AlB3P4 [Cm] (+1.6% biaxial strain in the (010) plane) was studied in r2SCAN, where its energy relative to the unstrained cell equals 7.394 meV/atom and its mean in-plane stress, positive in tension equals 5.390 GPa.

Rh$_{2}$TiZn [Fm$\bar{3}$m] was studied in rMS-RPBEl, where its density of states within about 0.2 eV of the Fermi level equals 0.133 states/eV per atom.